First-principles data

Q: What does r²SCAN+rVV10 give for tricarbonyl(trimethylenemethane)ruthenium adsorbed on a full inhibitor layer of (dimethylamino)trimethylsilane (bound by SiMe3(NMe2) + H* → SiC3H9* + C2H7N; 3.3 per nm²) on Si0.5Ge0.5(100) terminated with OH on the Si atom and H on the Ge atom of every dimer, on alternate sides of the row (1.22 nm² supercell) (remark: not checked against measurements; one random arrangement of the alloy)?
A: The molecular adsorption energy (negative if bound) is -0.48 eV.

Q: What does transition-state theory on HSE06-D3(BJ)//r²SCAN+rVV10 give for the reaction O-[C3H9Si]* + MoO2(acac)2 → O-MoO(acac)2(O[C3H9Si])* (MoO2(acac)2 = bis(acetylacetonato)dioxomolybdenum) at a full inhibitor layer of (dimethylamino)trimethylsilane (bound by SiMe3(NMe2) + H* → SiC3H9* + C2H7N; 2.7 per nm²) on amorphous Al2O3 with 7.2 OH per nm² (1.11 nm² cell, gas at 10 Pa) (remark: not checked against measurements; one patch of a glass that a learned potential made; the product can fall back, so it assumes a further step that takes 1 s; the slab has a lower form; with estimated vibrations)?
A: The log10 of the net rate per site in s⁻¹, ignoring competing reactions (150 °C) is -22.5, the log10 of the net rate per site in s⁻¹, ignoring competing reactions (250 °C) is -21.6 and the log10 of the net rate per site in s⁻¹, ignoring competing reactions (350 °C) is -20.9.

Task: estimate the HSE06-D3(BJ)//r²SCAN+rVV10 result for the reaction Si-H* + Ru(tmm)(CO)3 → Si-Ru(CO)3(tmm·H)* (Ru(tmm)(CO)3 = tricarbonyl(trimethylenemethane)ruthenium) at a full inhibitor layer of (dimethylamino)trimethylsilane (bound by SiMe3(NMe2) + H* → SiC3H9* + C2H7N; 3.4 per nm²), less one molecule per cell, on Si(100)-(2×1), with one OH and one H on each dimer, and every OH on the same side of the row (1.18 nm² cell) (remark: not checked against measurements).
Answer: transition-state energy (relative to the separated reactants) 2.30 eV, activation barrier (from the adsorbed state) 3.09 eV, shift of the transition-state energy by the inhibitor (inhibited less uninhibited surface, each at its best site) 1.22 eV and reaction energy (from the separated reactants to the adsorbed products) 0.79 eV

Task: estimate the r²SCAN+rVV10 result for bis(ethylcyclopentadienyl)ruthenium adsorbed on a full inhibitor layer of aniline (bound by aniline → C6H6N* + H*; 1.4 per nm²) on dehydrated surface of amorphous SiO2 bearing strained, exposed Si centers and 1.4 free OH groups per square nanometer (1.45 nm² supercell) (remark: not checked against measurements; one patch of a glass that a learned potential made; the slab has a lower form).
Answer: molecular adsorption energy (negative if bound) -0.97 eV

Task: estimate the r²SCAN+rVV10 result for tetraisopropoxohafnium adsorbed on a full inhibitor layer of butanethiol (bound by BuSH → C4H9S* + ½ H2; 6.1 per nm²), less one molecule per cell, on bare W(110) (1.48 nm² cell) (remark: not checked against measurements; the reference layer relaxed to a lower form).
Answer: molecular adsorption energy (negative if bound) -0.75 eV

Task: estimate the r²SCAN+rVV10 result for the reaction Ru(tmm)(CO)3 → Ru(tmm)(CO)2* + CO* (Ru(tmm)(CO)3 = tricarbonyl(trimethylenemethane)ruthenium) at a full inhibitor layer of isopropanol (bound by iPrOH → C3H7O* + ½ H2; 3.4 per nm²) on bare Cu(111) (1.48 nm² cell) (remark: not checked against measurements; the inhibitors move aside, over an unknown barrier; the top may be a constrained point on the way into the layer).
Answer: transition-state energy (relative to the separated reactants) 0.55 eV and shift of the transition-state energy by the inhibitor (inhibited less uninhibited surface, each at its best site) 1.18 eV

Q: What does transition-state theory on rev-vdW-DF2//r²SCAN+rVV10 give for the reaction CH3O3S* → CH3O2S* + O* at a full inhibitor layer of methanesulfonic acid (bound by MeSO3H → CH3SO3* + ½ H2; 5.9 per nm²) on Mo (110), bare (1.54 nm² supercell) (remark: r2SCAN+rVV10 missed its lab check on layers' densities and losses; the products may lie far above their lowest places; with estimated vibrations)?
A: The log10 of the reverse rate constant in s⁻¹ (250 °C) is 4.7.

Q: What does optB88-vdW//r²SCAN+rVV10 give for the reaction Hf(MeCp)2Me(OMe) → C14H19HfO* + H* (by C-H scission; Hf(MeCp)2Me(OMe) = methoxo(methyl)bis(methylcyclopentadienyl)hafnium) on Pt (111), bare (1.07 nm² supercell) (remark: r2SCAN+rVV10 missed its lab check on barriers; its electronic state is in doubt)?
A: The activation barrier (from the adsorbed state) is 1.04 eV and the transition-state energy (relative to the separated reactants) is -0.86 eV.

Task: estimate the r²SCAN+rVV10 result for the reaction [C6H12BO2]* + Ru(tmm)(CO)3 → [C6H12BO2]Ru(tmm)(CO)2* + CO (Ru(tmm)(CO)3 = tricarbonyl(trimethylenemethane)ruthenium) at a full inhibitor layer of pinacolborane (bound by HBpin + H* → BC6H12O2* + H2; 1.7 per nm²), less one molecule per cell, on amorphous Si3N4, surface groups: 4.3 NH2/nm² + 4.3 NH/nm² (1.16 nm² supercell) (remark: one patch of a glass that a learned potential made; the slab has a lower form).
Answer: Bader charge of the reacting O atom at the transition state -1.33 e, Bader charge of the reacting Ru atom at the transition state 0.88 e and Bader charge of the reacting C atom at the transition state 1.15 e

Task: estimate the transition-state theory on r²SCAN+rVV10 result for the reaction [C2H5O]* + MoCl5 → Cl* + [C2H5O]MoCl4 at a full inhibitor layer of ethanol (bound by EtOH + OH* → C2H5O* + H2O; 4.7 per nm²), less one molecule per cell, on OH-terminated amorphous Ta2O5 (4.7 OH nm⁻²) (cell footprint 1.27 nm², gas pressure set to 10 Pa) (remark: not checked against measurements; in the adsorbed product the ligand only bridges to the surface; one patch of a glass that a learned potential made; the separated products may be too high; the slab has a lower form; with estimated vibrations).
Answer: Arrhenius activation energy of desorption of the gaseous product (400 °C) 0.94 eV, log10 of the prefactor of desorption of the gaseous product in s⁻¹ (400 °C) 17.8 and log10 of the rate constant of desorption of the gaseous product in s⁻¹ (400 °C) 10.8

Q: What does transition-state theory on r²SCAN+rVV10 give for the reaction WCl4* + H2 → WHCl3* + HCl on amorphous HfO2 surface with 6.7 OH groups per nm² following the reaction WCl5 → WCl4* + Cl* (cell footprint 1.19 nm², gas pressure set to 10 Pa) (remark: not checked against measurements; one patch of a glass that a learned potential made)?
A: The log10 of the rate constant of desorption of the gaseous product in s⁻¹ (250 °C) is 10.9 and the log10 of the reaction probability per collision (250 °C) is -14.1.

Task: estimate the r²SCAN+rVV10 result for the reaction RuO4 → RuO3* + O* at a full inhibitor layer of butanoic acid (bound by nPrCOOH → C4H7O2* + ½ H2; 6.3 per nm²), less one molecule per cell, on Ru (0001), bare (1.57 nm² supercell) (remark: the inhibitors move aside, over an unknown barrier).
Answer: Bader charge of the reacting O atom at the transition state -0.89 e

Q: What does transition-state theory on optB88-vdW//r²SCAN+rVV10 give for the reaction C4H12NOSi* + H* → C4H13NOSi at a full inhibitor layer of bis(dimethylamino)dimethylsilane (bound by SiMe2(NMe2)2 + H* → SiC4H12N* + C2H7N; 2.0 per nm²) on amorphous MoO3, OH coverage 4.1 nm⁻² (native MoOx model) (1.46 nm² supercell) (remark: r2SCAN+rVV10 missed its lab check on layers' densities and losses; one patch of a glass that a learned potential made)?
A: The log10 of the net rate per site in s⁻¹, ignoring competing reactions (150 °C) is -6.5, the log10 of the net rate per site in s⁻¹, ignoring competing reactions (250 °C) is -1.8, the log10 of the net rate per site in s⁻¹, ignoring competing reactions (350 °C) is 0.9 and the log10 of the net rate per site in s⁻¹, ignoring competing reactions (450 °C) is 2.7.

Task: estimate the transition-state theory on r²SCAN+rVV10 result for the reaction C4H10O3P* + H2O → BuPO3H2 + OH* at a full inhibitor layer of butylphosphonic acid (bound by BuPO3H2 → PC4H10O3* + ½ H2; 5.4 per nm²) on Co (0001), bare (cell footprint 1.47 nm², gas pressure set to 10 Pa) (remark: this method missed its lab check on layers' densities and losses; a lower path may exist; a structure isn't fully relaxed; the loss may only thin the layer).
Answer: log10 of the net rate per site in s⁻¹, ignoring competing reactions (150 °C) -7.6, log10 of the net rate per site in s⁻¹, ignoring competing reactions (250 °C) -6.0, log10 of the net rate per site in s⁻¹, ignoring competing reactions (350 °C) -5.0 and log10 of the net rate per site in s⁻¹, ignoring competing reactions (450 °C) -4.2

Task: estimate the r²SCAN+rVV10 result for the reaction Ru(tmm)(CO)3 → C7H5O3Ru* + H* (by C-H scission, on the surface's metal atoms; Ru(tmm)(CO)3 = tricarbonyl(trimethylenemethane)ruthenium) on β-Mo2N-type W2N(001), tetragonal, bare (1.46 nm² supercell) (remark: not checked against measurements; its electronic state is in doubt; the slab has a lower form).
Answer: reaction energy (from the separated reactants to the adsorbed products, with the surface annealed) -5.61 eV

Task: estimate the transition-state theory on HSE06-D3(BJ)//r²SCAN+rVV10 result for the reaction O-[C6H11]* + Hf(NMe2)4 → O-Hf(NMe2)3* + [C6H11]NMe2* (Hf(NMe2)4 = tetrakis(dimethylamido)hafnium) at a full inhibitor layer of 3-hexyne (bound by hexyne + H* → C6H11*; 2.8 per nm²), less one molecule per cell, on native cobalt oxide, modelled as wurtzite CoO(0001) with 5.7 bridging OH/nm² (cell footprint 1.40 nm², gas pressure set to 10 Pa) (remark: not checked against measurements; an unconfirmed saddle; with estimated vibrations).
Answer: log10 of the rate constant of the reaction from the adsorbed state in s⁻¹ (250 °C) -8.9